Calculations on monoclinic Br5LaPu (P21/m) with r²SCAN+rVV10 yield a site moments (La) of 0.12 μB and a site moments (Pu) of 5.27 μB.
With r²SCAN, we obtain for orthorhombic Co4Fe3Ti (Pmmm) a site moments (Ti) of -0.31 μB.
With r²SCAN+U, we obtain for Mg2NiNb2O8 (C2/c) a site moments (Ni) of 1.71 μB.
With r²SCAN, we obtain for TlGdMo2O8 (P-3m1) a site moments (Gd) of 6.85 μB.